DFT results

With r2SCAN+rVV10, we obtain for an unsupported 6-cation-layer slab model of the rutile (P42/mnm) TiO2 (110) surface (dopants in the second cation layer: 1 Ge for Ti in a bare 2×1 cell of 38 Å²) (remark: this method missed its lab check) an energy change on moving Ge from the film's middle to the site, negative if favorable of -0.017 eV per Ge.